{"formula": "W6Ta", "sg": "No. 148", "xc": "DFT (PBEsol)", "elastic constant C33 [GPa]": 481.5, "elastic constant C44 [GPa]": 154.3, "Poisson's ratio (Hill average)": 0.295, "longitudinal speed of sound in a polycrystal [km/s]": 5.119, "transverse speed of sound in a polycrystal [km/s]": 2.759, "elastic Debye temperature [K]": 364.6}